{"compound": "PbGeI4", "space_group": "C2/m", "system": "sheet, 1 layer", "method": "HSE06", "computed minimum direct energy gap [eV]": 3.376}
{"compound": "Sr2CuO2ClBr", "space_group": "I4mm", "system": "La_Sr defect (site 1 of 2), substitution level 1/10", "method": "PET-OMAD-S (machine-learned potential)", "substitutional energy [eV]": -0.08}
{"compound": "BeZn3O4", "space_group": "Pmn21", "system": "In substituting for Zn (site 1 of 2), 1 in 12", "method": "HSE06", "computed largest energy gap near the Fermi level [eV]": 2.852, "computed highest occupied to lowest unoccupied eigenvalue gap [eV]": 0.000}
{"compound": "ZrTi2WC4", "space_group": "C2/m", "method": "BEEF-vdW", "volume per atom [Å³ per atom]": 10.9}
{"compound": "Hf2ZrCo2Si3", "space_group": "Cmcm", "system": "neutral V_Si defect (next to 3 Co, 4 Hf, 1 Si and 1 Zr), relative to the pure elements, supercell of 48 atoms", "method": "r2SCAN+SOC", "formation enthalpy [eV]": 3.33}
{"compound": "NbVCrCo", "space_group": "I4/mmm", "method": "PET-OMat-S (machine-learned potential)", "transverse sound velocity v_t of the polycrystalline aggregate [km/s]": 2.700, "θ_D^el [K]": 380.2}
{"compound": "Si5C", "space_group": "Cmc2_1", "system": "O_C defect, substitution level 1/6", "method": "SevenNet-0 (machine-learned potential)", "substitutional energy [eV]": -2.98}
{"compound": "Mg14ZnSi", "space_group": "P-6m2", "system": "neutral Mg vacancy (next to 10 Mg and 2 Si), 32-atom cell", "method": "r2SCAN+rVV10", "electronic density of states near the Fermi level (within about 0.4 eV) [states/eV per atom]": 0.380}
{"compound": "TiAl3", "space_group": "I4/mmm", "system": "Sc_Al defect (site 2 of 5), 8.33% Sc-doped", "method": "LDA", "electronic density of states near the Fermi level (within about 0.4 eV) [states/eV per atom]": 0.546}
{"compound": "TiNiC", "space_group": "P-62m", "system": "B_C defect (next to 3 Ni and 6 Ti), substitution level 1/9", "method": "PET-OMat-S (machine-learned potential)", "substitutional energy [eV]": -0.66}
{"compound": "RbCl2F", "space_group": "P4/mmm", "method": "EV93", "remark": "doubtful", "direction-averaged hole mass m_h (harmonic mean) [m0]": 2.756}
{"compound": "Cr5B2Ge", "space_group": "I4/mcm", "system": "neutral C_i defect, relative to the pure elements, supercell of 32 atoms", "method": "rev-vdW-DF2", "remark": "doubtful: it includes the strain energy of another functional's geometry", "formation enthalpy [eV]": 1.71}
{"compound": "Mg4La2PdAu", "space_group": "Amm2", "system": "neutral La_Mg defect (next to 1 Au, 5 La, 4 Mg and 2 Pd), simulation box of 32 atoms", "method": "HSE06", "electronic density of states near the Fermi level (within about 0.4 eV) [states/eV per atom]": 0.529}
{"compound": "LiNbO3-type ZnSnO3", "system": "Hf_Sn defect, substitution level 1/8", "method": "r2SCAN+D3(BJ)", "substitutional energy [eV]": -5.50}
{"compound": "Hf3Si2", "space_group": "P4/mbm", "system": "In_Si defect, substitution level 1/12", "method": "r2SCAN", "electronic density of states near the Fermi level (within about 0.4 eV) [states/eV per atom]": 0.622}
{"compound": "Zn3Se2Te", "space_group": "I-4m2", "system": "(100) surface, 4.1 Å film", "method": "HSE06", "computed minimum direct energy gap [eV]": 2.953}